{"formula": "Ag at the Σ5 (310)[001] symmetric tilt grain boundary in fcc Cu", "case": "substituting for Cu, 2.47 solute atoms per nm²", "xc": "r2SCAN meta-GGA", "shortest Ag–Cu interatomic distance [Å]": 2.66, "Bader charge of the Ag solute [e]": -0.02, "dilation normal to the GB plane relative to the clean GB [Å]": 0.07}